DFT results

* Ba2GeBr6 in P31m, no. 157: DFT-r2SCAN ε_inf 4.00
* KNaSiF6 in R3: DFT-r2SCAN ε_inf 1.80, lowest optical phonon frequency 59 cm-1, ω_max(Γ) with LO–TO splitting 811 cm-1, inverse effective dielectric constant (1/ε∞ − 1/ε_0) 0.391
* GeSb2Se4 in R-3m, no. 166: DFT-r2SCAN ε_inf 22.84
* Ca3Sc2Ti3O12 in Ia-3d: DFT-r2SCAN ε_inf 3.93, frequency of the softest optical mode at the Brillouin-zone center 107 cm-1, ω_max(Γ) with LO–TO splitting 851 cm-1, mean wavenumber of the polar vibrational modes 235 cm-1
* K2Ti2O5 in C2/m: DFT-r2SCAN ε_inf 3.34, frequency of the softest optical mode at the Brillouin-zone center -4 cm-1, ω_max(Γ) with LO–TO splitting 937 cm-1
* CsLiPb2Te3 in R3m, no. 160: DFT-r2SCAN ε_inf 9.24, frequency of the softest optical mode at the Brillouin-zone center 31 cm-1, ω_max(Γ) with LO–TO splitting 328 cm-1
* NaN3 in Cm: DFT-r2SCAN ε_inf 2.33, lowest optical phonon frequency 102 cm-1, ω_max(Γ) with LO–TO splitting 2276 cm-1, inverse effective dielectric constant (1/ε∞ − 1/ε_0) 0.236; vs experimental value: NaN3 (R-3m): electronic permittivity = 2.2
* RbCdScTe3 in Cmcm: DFT-PBEsol ε_inf 8.48, frequency of the softest optical mode at the Brillouin-zone center 34 cm-1, ω_max(Γ) with LO–TO splitting 227 cm-1, largest principal Born effective charge of Sc 5.29 e, largest principal refractive index 3.15
* NbO2(ClO2) in P2_1, no. 4: DFT-r2SCAN ε_inf 4.54
* cubic magnesium fluorozirconate: DFT-r2SCAN ε_inf 1.96, frequency of the softest optical mode at the Brillouin-zone center -18 cm-1, ω_max(Γ) with LO–TO splitting 665 cm-1
* ZnBe(CN2)2 in C222, no. 21: DFT-r2SCAN ε_inf 3.55, frequency of the softest optical mode at the Brillouin-zone center 171 cm-1, ω_max(Γ) with LO–TO splitting 2281 cm-1
* KNbB2O6 in Pmn2_1, no. 31: DFT-r2SCAN ε_inf 3.18
* MgHfF6 in R-3, no. 148: DFT-r2SCAN ε_inf 1.97, frequency of the softest optical mode at the Brillouin-zone center 57 cm-1, ω_max(Γ) with LO–TO splitting 659 cm-1
* MgBeF4 in I-4, no. 82: DFT-r2SCAN ε_inf 1.49, frequency of the softest optical mode at the Brillouin-zone center 40 cm-1, ω_max(Γ) with LO–TO splitting 903 cm-1
* CaMg2Sb2 in P-3m1, no. 164: DFT-r2SCAN ε_inf 8.90
* CaSnTe2 in Pm, no. 6: DFT-r2SCAN ε_inf 20.50
* Cs2YAcS4 in R-3m, no. 166: DFT-r2SCAN ε_inf 4.34, lowest optical phonon frequency 36 cm-1, highest vibrational frequency 279 cm-1
* Na2Ni3S4 in R-3m, no. 166: DFT-r2SCAN ε_inf 7.12, lowest optical phonon frequency 64 cm-1, ω_max(Γ) with LO–TO splitting 388 cm-1, in-phase vibration frequency of Na and its periodic replicas 97 cm-1
* wurtzite lithium iodide: DFT-r2SCAN ε_inf 3.02, frequency of the softest optical mode at the Brillouin-zone center 32 cm-1, ω_max(Γ) with LO–TO splitting 329 cm-1, mean wavenumber of the polar vibrational modes 257 cm-1; vs experimental value: LiI (phase not stated): electronic permittivity = 3.8 (from n squared)
* CsCdAsO4 in Cc: DFT-r2SCAN ε_inf 2.86, frequency of the softest optical mode at the Brillouin-zone center 33 cm-1, ω_max(Γ) with LO–TO splitting 898 cm-1
* CsHgScSe3 in Pnma, no. 62: DFT-r2SCAN ε_inf 6.34
* Li2YIO6 in R-3: DFT-r2SCAN ε_inf 3.40, frequency of the softest optical mode at the Brillouin-zone center 162 cm-1, ω_max(Γ) with LO–TO splitting 815 cm-1, mean wavenumber of the polar vibrational modes 205 cm-1
* Zr3TiO8 in Fmm2, no. 42: DFT-r2SCAN ε_inf 5.26, frequency of the softest optical mode at the Brillouin-zone center 89 cm-1, ω_max(Γ) with LO–TO splitting 801 cm-1, mean wavenumber of the polar vibrational modes 125 cm-1
* CuGe2P3 in Cc: DFT-r2SCAN ε_inf 15.69